TiPdSi2 [P4/mmm] by PBEsol -> bulk modulus K 166 GPa
Sr4PSbCl2 [P2/m] by r²SCAN -> bulk modulus K 29 GPa
CaMg5Se6 [C2/m] by PBEsol -> bulk modulus K 62 GPa
Ta3NbCo8Al4 [Pm-3m] by MACE-MPA-0 (machine-learned potential) -> bulk modulus K 232 GPa
lanthanum yttrium gold germanide (La3YAu4Ge4) [C2/m] by PET-OMAD-S (machine-learned potential) -> bulk modulus K 86 GPa
SrCuFeCoF8 [Cmm2] by PET-OMat-S (machine-learned potential) -> bulk modulus K 67 GPa
barium phosphide (Ba2P) [Fd-3m] by PBEsol -> bulk modulus K 15 GPa
Ba3As2S8 [P-3m1] by PBEsol -> bulk modulus K 37 GPa
Al2In4N4SbP [Cm] by r²SCAN -> bulk modulus K 109 GPa
aluminum indium gallium selenide (Al4InGaSe6) [Cm] by PET-OMAD-S+D3(BJ) (machine-learned potential) -> bulk modulus K 37 GPa
Sc4RhAu2Ag intermetallic [R-3m] by SevenNet-0 (machine-learned potential) -> bulk modulus K 94 GPa
Sr3PbGe2Se8 [C2] by PET-OMAD-S (machine-learned potential) -> bulk modulus K 31 GPa
Nb4Co3Ir intermetallic [Pm] by MACE-MPA-0 (machine-learned potential) -> bulk modulus K 194 GPa
BaMgAl2 intermetallic [C2/m] by PBEsol -> bulk modulus K 36 GPa
VRh2Ga intermetallic [I4/mmm] by PBEsol -> bulk modulus K 238 GPa
Hf2Ni4ZnGa intermetallic [P-3m1] by PET-OMat-S (machine-learned potential) -> bulk modulus K 158 GPa
Sn4Se3S2 [Cm] by MACE-MPA-0 (machine-learned potential) -> bulk modulus K 41 GPa
La2YSn intermetallic [P4/mmm] by PET-OMat-S (machine-learned potential) -> bulk modulus K 43 GPa
Ta4Co5IrAl6 intermetallic [Fmm2] by PET-OMat-S (machine-learned potential) -> bulk modulus K 169 GPa
In3Ga2AsSb4 [Cm] by MACE-MPA-0+D3(BJ) (machine-learned potential) -> bulk modulus K 49 GPa
Pt5Ni4 intermetallic [C2/m] by PET-OMat-S (machine-learned potential) -> bulk modulus K 215 GPa
cadmium tin zinc telluride (CdSnZn2Te4) [I-4] by PET-OMat-S (machine-learned potential) (remark: doubtful: the cell is unstable against strain in DFT) -> bulk modulus K 34 GPa
lead zinc telluride (PbZnTe2) [P3m1] by rVV10 -> bulk modulus K 25 GPa
Cd3Zn2SeTe4 [I-4m2] by PBEsol -> bulk modulus K 47 GPa
indium gallium telluride (InGa2Te3) [Cm] by rVV10 -> bulk modulus K 25 GPa
indium cobalt nickel antimonide (In2CoNiSb2) [R3m] by MACE-MPA-0 (machine-learned potential) -> bulk modulus K 75 GPa
CaYSeS [R3m] by MACE-MPA-0 (machine-learned potential) -> bulk modulus K 66 GPa
ScZr2Zn5 [I4/mmm] by PBEsol -> bulk modulus K 103 GPa
SnZr2STe4Se [Cm] by PBEsol -> bulk modulus K 26 GPa
lanthanum yttrium indium selenide (LaY2In3Se6) [C2/m] by PBEsol -> bulk modulus K 41 GPa
Ga2Al3P4As [Imm2] by PET-OMat-S+D3(BJ) (machine-learned potential) -> bulk modulus K 82 GPa
CrIr5 intermetallic [P-62m] by PBEsol -> bulk modulus K 374 GPa